First-principles data

Within RPBE on rescaled r2SCAN geometries, a freestanding 1.18-nm-thick (111)-oriented thin film of scandium trialuminide (Al₃Sc) in Pm3̄m, No. 221 (slab of 5 atomic layers, ordered O adlayer (3.5 atoms/nm²) on the top surface) (remark: not checked against measurements) is found to have an adsorption energy per O atom (against ½ O2, negative if bound, without zero-point energy) of -4.23 eV.

Within PBEsol ΔSCF on r2SCAN+rVV10 geometries, a surface Ru atom (bonded to 6 Al and 4 Ru, and to C and Al of the adsorbate; 0.2 Å above the adsorbate-free surface's top heavy atom) beside intact adsorbed AlMe2(OiPr) on bare RuAl(110) (coverage 1.00 per nm²) (remark: its lab check passed, but had no case like this; its calibration, in a metal, may not carry over; at best metastable, as a reacted form is lower) is found to have a core-level Ru 3d5/2 binding energy (from the Fermi level, calibrated to one measured line) of 278.85 eV.

The band of the bend of NH bonded to three Al (the lower in wavenumber of 2 such; one mode per cell) at the reacting site after the step N-H* + MoO2Cl2 → N-MoO2Cl* + HCl on AlN(101̄0) fully covered with Al–NH₂ and N–H groups (one adsorbate per top-layer Al or N) (0.9 nm² surface cell) was studied in PBEsol (remark: not checked against measurements; the product may have lower forms), where its infrared intensity (per cell, field normal to the surface) equals 21 km/mol.

the third intermediate in the aqueous cleavage of the Si-Si bond of SiH2(OH)-Si(SiH3)2GeH3 (a cluster model of SiGe) by HF2⁻ (3 further explicit waters, etchant at 1 mol/L, associative path; at this point: with the bond broken and a new group on the center) was studied in ωB97M-V/SMD//B3LYP-D4, where its intrinsic atomic orbital charge on the central Si equals 1.44 e, its intrinsic atomic orbital charge on the leaving Si equals -0.50 e and its Si-F Wiberg bond order (new bond) equals 0.60.

Within r²SCAN, an O atom (bonded to 2 In and 2 Zn; to 1 In and 2 Zn without the defect; 2.87 Å from the defect) at an O vacancy (charge +2; the missing O was bonded to 1 In, 1 Ga and 2 Zn; nearest metals Zn at 2.3 Å, In at 2.7 Å, Zn at 2.7 Å, Ga at 2.9 Å and Ga at 3.3 Å) in amorphous In-Ga-Zn oxide (In:Ga:Zn = 3:1:2) (remark: such values missed their lab check; a learned potential made the glass) is found to have a quadrupole coupling C_Q of ¹⁷O of 4.48 MHz and a field-gradient asymmetry η of 0.59.

Within r2SCAN ΔSCF on r2SCAN+rVV10 geometries, a surface Zr atom (bonded to 6 O, and to Cl of the adsorbate; 0.8 Å below the adsorbate-free surface's top heavy atom; one of 2 alike) beside reacted SiMe3Cl (split into C3H9Si (on O) and Cl (on Zr)) on bare m-ZrO₂(1̄11) surface (adsorbed at a surface density of 0.75 × 10¹⁴ per cm²) (remark: its lab check passed, but had no case like this; other products may be lower; less sure for a transition metal in a compound) is found to have a core-level Zr 3d5/2 binding-energy shift (relative to the substrate's own line) of -0.04 eV, an initial-state part of the Zr 3d5/2 shift (relative to the substrate's own line) of -0.13 eV and a final-state (screening) part of the Zr 3d5/2 shift (relative to the substrate's own line) of 0.09 eV.

Within r2SCAN+rVV10, tetrakis(dimethylamido)hafnium adsorbed on a full inhibitor layer of butanal (bound by butanal → C4H7O* + ½ H2; 5.6 per nm²) on bare (100) face of TiN (surface cell area 1.78 nm²) is found to have a shortest distance from the molecule's Hf to an inhibitor's H of 3.07 Å, a height of the precursor's Hf above the undisturbed layer's top heavy atom of 2.2 Å and a net Bader charge of the adsorbed molecule of 0.02 e.

Within r2SCAN with HSE06 band edges, interstitial P in rhombohedral YOF in R-3m (remark: a lower state may be missing; the host's gap may be too narrow) is found to have a transition level above valence band (+1/-1) of 3.95 eV, a transition level below conduction band (+1/-1) of 2.69 eV, a transition level above valence band (-1/-3) of 4.66 eV and a transition level below conduction band (-1/-3) of 1.98 eV.

Within PBEsol, Mg-Mo codoped zincblende AlN with 12.5% and 4.17% of the cations replaced, respectively (σ = 0, single SQS configuration, Al₄₀Mg₆Mo₂N₄₈) (remark: not checked against measurements) is found to have a lattice constant a of 4.435 Å.

An O atom (bonded to 3 Ga; 2.53 Å from the defect) at an O vacancy holding two H (charge 0; as two H on metals; the missing O was bonded to 3 Ga; nearest metals Ga at 2.0 Å, Ga at 2.0 Å, Ga at 2.5 Å, Ga at 3.2 Å and Ga at 3.6 Å) in amorphous In-Ga oxide (In:Ga = 1:5) was studied in r²SCAN (remark: not checked against measurements; a learned potential made the glass; with the core hole its sign may differ), where its initial-state O 1s binding-energy shift (relative to its element's mean in the defect-free film) equals -0.02 eV and its initial-state O 1s binding-energy shift (relative to the same atom without the defect) equals -0.07 eV.

Within ωB97M-V/C-PCM//B3LYP-D4 with no outer waters and a literature proton hydration energy, [Ca(HO₂)(H₂O)₆]⁺(aq) = [Ca(HO₂)(OH)(H₂O)₅](aq) + H⁺(aq) (ligand, in any protonation state: peroxide) (remark: the same calculation in ωB97M-V/SMD missed its lab check) is found to have a pKa at 25 °C of 16.7.

gaseous AlCpCl2 (name: dichloro(cyclopentadienyl)aluminium) was studied in PBE0-D3(BJ)//ωB97X-D3(BJ) (remark: not checked against measurements), where its vertical ionization energy equals 9.23 eV, its adiabatic ionization energy equals 8.83 eV, its adiabatic electron affinity (the anion is rearranged) equals 0.78 eV and its anion vertical detachment energy (the anion is rearranged) equals 2.61 eV.

Zn on Rh's site at the intrinsic stacking fault on (111) in Rh in Fm-3m was studied in r²SCAN, where its Bader charge of Zn (on the site nearest the fault plane) equals 0.52 e, its distance from Zn to its nearest atom (on the site nearest the fault plane) equals 2.687 Å, its Bader charge of Zn (far from the fault) equals 0.52 e, its distance from Zn to its nearest atom (far from the fault) equals 2.684 Å and its relaxation volume (far from the fault) equals -0.2 Å³.

Within dielectric-dependent range-separated hybrid r2SCAN, Sb adatom on free-standing monolayer InSe is found to have a most stable charge with Fermi level in mid gap of 1 e, a highest stable charge of 1 e and a lowest stable charge of -1 e.

The reaction [C2H3O2]* + Ru(acac)3 → acac* + [C2H3O2]Ru(acac)2 (Ru(acac)3 = tris(acetylacetonato)ruthenium) at a full inhibitor layer of acetic acid (bound by AcOH + OH* → C2H3O2* + H2O; 3.4 per nm²), less one molecule per cell, on a-SiO₂ (4.1 OH/nm²) (lateral cell area 1.45 nm², under 10 Pa of gas) was studied in transition-state theory on optB88-vdW//r2SCAN+rVV10 (remark: not checked against measurements; crowded by its periodic images; one patch of a glass that a learned potential made; the slab has a lower form; with estimated vibrations), where its log10 of the rate constant of the reaction from the adsorbed state in s⁻¹ (250 °C) equals -11.4.

Within ωB97M-V//ωB97X-D3(BJ), the gas-phase dissociative ionization e⁻ + In(CH2tBu)Cl2 → InCl2 + CH2tBu⁺ (rearranged) + 2 e⁻ (remark: not checked against measurements) is found to have a thermochemical threshold energy at 0 K of 9.06 eV.

heavily Ga-doped ZnO (P6₃mc) at a doping level of 5.9×10²⁰ cm⁻³ (1.39% of Zn replaced) (non-SOC calculation, ordered array of neutral impurities, host at its undoped r2SCAN lattice constants) was studied in TASK on r2SCAN geometries (remark: not checked against measurements), where its number of free electrons per dopant equals 1.

Within r2SCAN-D4//ωB97X-D3(BJ), the silylation channel of the gas-phase TiI₄ + Si₂Cl₆ reaction leading to Ti(SiCl₃)I₃ + SiCl₃I (remark: not checked against measurements) is found to have a reaction enthalpy at 298 K of 92.3 kJ/mol.

Within DD-RSH-CAM (Thomas-Fermi range), amorphous In-Hf oxide (In:Hf = 5:1) (remark: a learned potential made the glass; not checked against measurements; this method's gaps are too wide, to judge by measurements on In-Ga-Zn oxides; larger cells give narrower gaps) is found to have a calculated gap with tail states of 3.86 eV.

the dissociation of Mo(NH)(CO)₂* into Mo(NH)(CO)* and CO* on Mo/N-terminated β-Mo₂N(001) was studied in rev-vdW-DF2 (remark: this method missed its lab check), where its activation barrier from the adsorbed reactant equals 0.48 eV.

Si on Ga's site next to a vacancy of Ga in wurtzite GaN in P63mc (charge 0, spin 1, about C1 symmetry, nucleus: Si with 4 N at 1.70 to 1.80 Å, part of the defect, 5.15 Å from the atom with the most spin) was studied in HSE06 (remark: the ground state is unsure; the isotropic part lacks core polarization), where its principal ²⁹Si hyperfine value (smallest in size) equals 0.03 MHz, its principal ²⁹Si hyperfine value (middle in size) equals 0.38 MHz and its principal ²⁹Si hyperfine value (largest in size) equals 0.49 MHz.

An O atom (bonded to 2 In and 1 Zn at 1.90 to 2.09 Å) in low-density non-crystalline InGaZnO₄ (mass density 5.53 g/cm³) (quenched, defect-free, sample ID 4) was studied in r²SCAN (remark: such values missed their lab check; a learned potential made the glass), where its quadrupole coupling C_Q of ¹⁷O equals 2.56 MHz and its field-gradient asymmetry η equals 0.74.

Mo on C's site in C in Fd-3m (net spin 1 μB at charge +1 and 2 μB at charge 0) was studied in HSE06 (remark: other motions may carry the capture; such barriers missed their lab check, and real ones can be far lower), where its Marcus capture barrier (hole capture at charge 0) equals 1.16 eV.

gaseous HfF(NMe2) (name: (dimethylamido)fluorohafnium) was studied in r2SCAN-D4//ωB97X-D3(BJ) (remark: not checked against measurements), where its vertical ionization energy equals 6.39 eV, its adiabatic ionization energy equals 6.09 eV, its vertical electron affinity equals 0.56 eV, its adiabatic electron affinity equals 0.62 eV and its anion vertical detachment energy equals 0.57 eV.